First-principles data

Crystal	Symmetry	System	observed	Method	Remark	Result
VAu<sub>3</sub>SSe<sub>3</sub>	R3m, #160	-	-	LDA	without LO-TO splitting	ω<sub>max</sub>(Γ) 370 1/cm
Cs2SrMg2S4	C2/m	-0.8% biaxial strain in the (001) plane	-	MACE-MPA-0+D3(BJ) (machine-learned potential)	-	min. optical phonon freq. at Γ (imag. as negative) 40.96 1/cm
SnZrCl6	R-3	-0.8% uniaxial strain along [0001]	-	HSE06	-	computed E<sub>g</sub> (direct) 3.353 eV; elastic strain energy 0.115 meV/atom; uniaxial tensile stress (negative in compression) -0.170 GPa
CsK<sub>2</sub>InCl<sub>4</sub> (cesium potassium indium chloride)	P2/m, #10	-	-	DD-RSH-CAM	-	computed E<sub>g</sub> (direct) 6.042 eV
Ti<sub>6</sub>InGe (titanium indium germanide)	P-6m2, #187	-	-	HSE06	-	computed energy band gap 0.0 eV
Au<sub>2</sub>Sn intermetallic	P4/nmm, #129	-	-	HSE06	doubtful: it includes the strain energy of another functional's geometry	enthalpy of formation -0.1 eV atom⁻¹
LiK<sub>2</sub>BiCl<sub>6</sub> (lithium potassium bismuth chloride)	R3, #146	-	-	r2SCAN	-	cell volume per atom 28 A^3/atom
arsenic trioxide	P31c, #159	-	As2O3 (phase not stated): band gap = 4.0 eV	HSE06	-	computed energy band gap 4.1 eV
Cs6OTeS	P3m1	-	-	r2SCAN	doubtful: the cell and its end members may not have kept one structure	alloy formation enthalpy from the P-3m1 parent compounds Cs<sub>6</sub>OTe<sub>2</sub> and Cs<sub>6</sub>OS<sub>2</sub> 12.89 meV/atom
Ba2ZnWO6	Fm-3m	+3.6% biaxial strain in the (110) plane, other dimensions held	-	HSE06+BSE	-	binding energy of the lowest Q = 0 exciton 0.914 eV; index of refraction n at a wavelength of 589 nm accounting for electron-hole attraction 2.289
TaVCSe<sub>2</sub>	P3m1, #156	-	-	rVV10	-	D(E) averaged from about 0.2 eV below to about 0.2 eV above E<sub>F</sub> 0.245 states/eV per atom; arithmetic mean of the Voigt and Reuss shear moduli 42.85 GPa; VRH Young's modulus 106.4 GPa; elastic stiffness constant C<sub>11</sub> 234.0 GPa; elastic stiffness constant C<sub>12</sub> 51.00 GPa; elastic stiffness constant C<sub>13</sub> 20.86 GPa
Sr<sub>2</sub>AsCl	R-3m, #166	-	-	SevenNet-l3i5 (machine-learned potential)	-	enthalpy of formation -1.7 eV atom⁻¹